{"formula": "YScCu4", "sg": "C2/m", "xc": "PBEsol", "remark": "without LO-TO splitting", "highest zone-center phonon [cm-1]": 260}